Simulation summary

V$_3$Mo$_3$Sn$_2$ (No. 155) | DFT-PBEsol | elastic constant C33 323.3 GPa | elastic constant C44 111.9 GPa | Poisson's ratio (Hill average) 0.296 | longitudinal speed of sound in a polycrystal 6.106 km/s | transverse speed of sound in a polycrystal 3.286 km/s | elastic Debye temperature 439.1 K
monoclinic aluminum niobate, +1% biaxial strain in the (001) plane | DFT (LDA) | volume 11.7 Å³ per atom
NaInGeO$_4$ (No. 82) | DFT-r2SCAN | lattice constant a 5.037 Å | lattice constant c 8.880 Å | density 4.046 g/cm³ | mean distance to the nearest neighbour 1.880 Å
Zr$_2$NbCN (No. 5) | DFT-PBEsol | resistivity at 300 K 38.2 μΩ cm
CuSbSe (No. 62) | DFT-r2SCAN | lowest optical phonon at the zone centre (negative if imaginary) 30.35 cm⁻¹ | mean lattice thermal conductivity at 300 K 5.702 W/(m K) | mean lattice thermal conductivity at 300 K with a single isotope of each element 5.738 W/(m K)
ordered AgIn$_{0.5}$Al$_{0.5}$O$_2$ (No. 164) | DFT-PBEsol | bulk modulus 142 GPa
Sr2Ag2SeTeF2 (P4mm) | DFT-HSE06 | computed band gap 1.91 eV
LiHf$_2$N$_3$ (No. 164) | DFT-HSE06 | computed band gap 2.91 eV
MnCo3 (Pm-3m) | DFT (LDA) (remark: without LO-TO splitting) | top optical phonon 291 cm⁻¹
vanadium nitride (No. 109) | PET-OMAD-S (machine-learned potential) (remark: without LO-TO splitting) | top optical phonon 646 cm⁻¹
Zr$_3$Sc$_3$Ru$_2$Pt$_4$ (No. 139) | DFT-PBEsol | lattice constant a 4.570 Å | lattice constant c 19.89 Å | density 11.12 g/cm³ | mean distance to the nearest neighbour 2.807 Å
HfTaW$_2$Mo$_4$ (No. 123) | DFT-PBEsol | lowest optical phonon at the zone centre (negative if imaginary) 106.5 cm⁻¹ | resistivity from phonons at 300 K (in the basal plane) 5.086 μΩ cm | resistivity from phonons at 300 K (along c) 4.976 μΩ cm | electron-phonon coupling constant λ 0.259 | electrons' mean free path at 300 K 15.76 nm
AgAlSO$_5$ (No. 15) | DFT-PBEsol | lowest optical phonon at the zone centre (negative if imaginary) 52.14 cm⁻¹ | mean electronic relative permittivity 3.443 | long-wavelength refractive index (mean over directions) 1.855
rhombohedral perovskite LaCuO$_3$, +1.2% uniaxial strain along [0001] | AM05 | density of states within about 0.2 eV of the Fermi level 0.276 states/eV per atom
ordered P$_2$Se$_{0.25}$S$_{0.75}$ (No. 8) | r2SCAN+D3(BJ) | mean distance from Se to its 2 nearest neighbours 2.313 Å | mean distance from S to its 2 nearest neighbours 2.172 Å
LaYO3 (Imma) | DFT-r2SCAN | volume 15.5 Å³ per atom